Simulation summary

## triclinic Mn6Ni5K6O23 in No. 1
r2SCAN+U results
remark: the magnetic order is undecided
magnetic moment: 0.00 μB/atom

## tetragonal ThRb2Br6 in No. 87
r²SCAN results
magnetic moment: 0.00 μB/atom

## monoclinic SbC2F3 in No. 6
r2SCAN+rVV10 results
magnetic moment: 0.00 μB/atom

## trigonal Ag3SO4 in No. 147
r2SCAN+D4 results
magnetic moment: 0.00 μB/atom

## rhombohedral Tl2CsO2F3 in No. 166
r2SCAN+rVV10 results
magnetic moment: 0.00 μB/atom

## PdPt3 in I4/mmm
PBE results
magnetic moment: 0.00 μB/atom

## orthorhombic Au2Cs3I in No. 65
r2SCAN+rVV10 results
magnetic moment: 0.00 μB/atom

## hexagonal Ni2Re in No. 194
r²SCAN results
magnetic moment: 0.40 μB/atom

## tetragonal InCu5Ti2 in No. 123
r²SCAN results
magnetic moment: 0.24 μB/atom

## rhombohedral GaZn3TlO6 in No. 160
r2SCAN+rVV10 results
magnetic moment: 0.00 μB/atom

## CaMnNI in P-3m1
r2SCAN+rVV10 results
magnetic moment: 0.00 μB/atom

## LiCo2Ge in Fm-3m
PBE results
magnetic moment: 0.00 μB/atom

## CaLa2MnO in P4/mmm
r²SCAN results
magnetic moment: 0.00 μB/atom

## CaAlAsS in P3m1
r²SCAN results
magnetic moment: 0.00 μB/atom

## CrVO4-type TlPO4
PBEsol results
magnetic moment: 0.00 μB/atom

## tetragonal TiCuF6 in No. 123
r²SCAN results
magnetic moment: 0.00 μB/atom

## tetragonal ordered MgSn0.5Si0.5P2 in No. 121
r2SCANh results
magnetic moment: 0.00 μB/atom

## Ag2CrF6 in C2/m
r2SCAN+U results
remark: the magnetic order is undecided
magnetic moment: 0.22 μB/atom

## tetragonal Au2Cu2Mg4Gd in No. 139
r²SCAN results
magnetic moment: 0.00 μB/atom

## ilmenite SnCdO3
r2SCANh results
magnetic moment: 0.00 μB/atom

## orthorhombic NbBaO2N in No. 26
r2SCANh results
magnetic moment: 0.00 μB/atom

## monoclinic MnFeBO6C in No. 13
r²SCAN results
magnetic moment: 0.00 μB/atom

## monoclinic Tl10Cd2Cs5 in No. 12
r²SCAN results
magnetic moment: 0.00 μB/atom

## orthorhombic Rh5Y2B2 in No. 55
r²SCAN results
magnetic moment: 0.00 μB/atom